crystal & system & theory & remark & transition level above valence band of orthorhombic HfO2 (+1/0) [eV] & transition level below conduction band of orthorhombic HfO2 (+1/0) [eV] & transition level above valence band of amorphous SiO2 (+1/0) [eV] & transition level below conduction band of amorphous SiO2 (+1/0) [eV] & transition level above valence band of orthorhombic HfO2 (0/-1) [eV] & transition level below conduction band of orthorhombic HfO2 (0/-1) [eV] \\
\hline
interstitial H near the orthorhombic HfO2(100)/amorphous SiO2 interface & within amorphous SiO2, 1.8 Å off interface 1, attached to 1 O in charge state q = +1, to 1 Si in charge state q = -1 & hybrid DFT (HSE06) & one site in one model; a metastable level; the H stays a proton, with its electrons on the stack's own atoms; this method missed its lab check & 5.12 & 0.91 & 5.65 & 1.82 & 2.29 & 3.74 \\